{"compound": "copper(II) aluminate (CuAl2O4)", "space_group": "I41/amd, tetragonal", "method": "DFT (r2SCAN)", "crystallographic density Dx [g cm⁻³]": 4.62, "energy above the convex hull of competing phases [meV/atom]": 61, "E_coh [eV per atom]": 5.72, "lab value": "CuAl2O4 (Fd-3m): density = 4532 kg/m³ (293 K)"}
{"compound": "Lu2Hf5O13", "space_group": "P1", "method": "the Bethe-Salpeter equation (on r2SCAN's bands)", "Bethe-Salpeter binding energy Eb of the first singlet exciton [eV]": 0.758, "splitting between the lowest singlet and the lowest bright exciton [meV]": 296, "total oscillator strength density of the lowest-lying bright exciton [per nm³]": 0.19, "oscillator strength f of the lowest-energy bright exciton, maximized over light polarization [per nm³]": 0.6, "exciton singlet–triplet splitting [meV]": 43.5}
{"compound": "Cs4Li2Sc4S9", "space_group": "P3m1, trigonal", "method": "DFT (r2SCAN)", "magnetic moment per atom [μB/atom]": 0.00}
{"compound": "MnTiF5", "space_group": "C2/c, monoclinic", "method": "r2SCAN+U", "magnetic moment per atom [μB/atom]": 0.00}
{"compound": "Rb2Pt3Se4", "space_group": "Fddd, orthorhombic", "method": "r2SCAN+rVV10", "computed energy band gap [eV]": 1.46}
{"compound": "Tl3GaTe4", "space_group": "I-42m", "method": "r2SCAN+rVV10", "magnetic moment per atom [μB/atom]": 0.00}
{"compound": "MnOF2·2H2O", "space_group": "C2/m, monoclinic", "method": "r2SCAN+rVV10", "largest local moment [μ_B]": 2.20, "magnetisation μ0M [T]": 0.00, "energy of the lowest non-ferromagnetic order relative to the ferromagnetic state [meV per magnetic atom]": -205}
{"compound": "BaAg2PbS4", "space_group": "I222", "method": "hybrid DFT (HSE06)", "computed energy band gap [eV]": 0.76}
{"compound": "Sr2NiO3Cl", "space_group": "P4/nmm, tetragonal", "method": "r2SCAN+U", "remark": "the magnetic order is undecided", "largest local moment [μ_B]": 1.20, "magnetisation μ0M [T]": 0.11, "unsigned degree of spin polarisation at EF [%]": 100, "energy of the lowest non-ferromagnetic order relative to the ferromagnetic state [meV per magnetic atom]": 0.0}
{"compound": "HfCo6Ga6", "space_group": "Immm, orthorhombic", "method": "DFT (r2SCAN)", "magnetic moment per atom [μB/atom]": 0.00}
{"compound": "V2CH", "space_group": "R-3m", "method": "DFT (PBE)", "volume [Å^3/atom]": 8.5}
{"compound": "half-Heusler LiMgSb", "space_group": "F-43m, cubic", "method": "r2SCANh", "magnetic moment per atom [μB/atom]": 0.00}